Computed values

DFT-HSE06 run on TiVN (P3m1) finished: formation energy = -1.24 eV/atom
MS1 run on Er2PdAg intermetallic (P4/mmm, No. 123) (remark: doubtful) finished: mean Fermi velocity = 1.748 10⁵ m/s